At the r2SCAN+rVV10 level, the (10-10) surface of Ca3NiAl3Si2 (P-62m) (5.9 Å film) shows a surface energy of 1.37 J/m². According to SevenNet-l3i5 (machine-learned potential), the (100) surface of LaAuO3 (P2_1/m) (3.8 Å film) has a surface energy of 0.43 J/m². According to rSCAN, the (111) surface of UN2 (Fm-3m) (15.1 Å film) (remark: doubtful: it includes the strain energy of another functional's geometry) has a surface energy of 1.11 J/m². According to PET-OMat-S (machine-learned potential), the (100) surface of Sr6InAl (I4/mmm) (11.4 Å film) has a surface energy of 0.32 J/m².